Compound; Symmetry; Theory; LTC in the direction of easiest heat flow at 300 K from the phonon Boltzmann equation at the r2SCAN level [W/(m K)]
silver cadmium indium sulfide AgCdInS3; Cm; r2SCAN+rVV10; 1.50